DFT results

* an adlayer of CO on Al/Cu-terminated θ-CuAl2(101), 1.41 nm² cell: rev-vdW-DF2 (remark: not checked against measurements) mean adsorption energy per adsorbate at 0.7 per nm² (negative values mean binding) -0.70 eV, mean adsorption energy per adsorbate at 4.3 per nm² (negative values mean binding) -0.89 eV